DFT results

- Mo8P5 (Pm): rev-vdW-DF2 shortest Mo-Mo interatomic distance 2.889 Å, nearest Mo–P separation 2.353 Å, shortest P-P interatomic distance 3.174 Å
- the (301)[010] symmetric tilt grain boundary in C11b MoSi2: r²SCAN nearest-neighbour Mo–Mo spacing (minimum) 3.03 Å, shortest Mo-Si contact 2.40 Å, nearest-neighbour Si–Si spacing (minimum) 2.23 Å
- Σ9 (110)/(-7-78)[1-10] asymmetric tilt grain boundary in bcc Mo: r²SCAN nearest-neighbour Mo–Mo spacing (minimum) 2.40 Å
- (11-26) twin boundary of MoP with the WC structure: r²SCAN nearest-neighbour Mo–Mo spacing (minimum) 2.77 Å, shortest Mo-P contact 2.32 Å, nearest-neighbour P–P spacing (minimum) 2.89 Å